Compound & Space group & System & Functional & Average DOS within approximately ±0.4 eV of the Fermi level [states/eV per atom] \\
\hline
Zr$_{3}$GaO & Cmcm, orthorhombic & - & GGA-PBEsol & 0.568 \\
V$_{5}$Al$_{4}$ & I4/mmm, tetragonal & Ta substitutional on vanadium (Ta$_\text{V}$) (next to 6 Al and 6 V), substituted fraction x = 1/15 & GGA-PBEsol & 0.684 \\
Sc$_{4}$RhPt$_{2}$Pd & R$\bar{3}$m, rhombohedral & - & GGA-PBEsol & 0.622 \\
LaAu9Zn3 & P-1 & - & r2SCAN+SOC & 0.333 \\
La$_{2}$ScRh$_{4}$Ge$_{3}$ & C222, orthorhombic & Zn substitutional on Ge (Zn$_\text{Ge}$) (5-fold site), substituted fraction x = 1/9 & r²SCAN & 0.580 \\
HfTaAl4 & F-43m & neutral Hf vacancy, 48-atom cell & rSCAN & 0.380 \\
Cu3Au-type ScIr$_{3}$ & - & neutral Ir vacancy (V$_\text{Ir}$), cell size N$_{atoms}$ = 32 & r²SCAN & 0.850 \\
IrZnGa$_{4}$ & I4/mcm, tetragonal & neutral antisite Zn on the Ga sublattice (Zn$_\text{Ga}$), cell size N$_{atoms}$ = 24 & HSEsol+SOC & 0.350 \\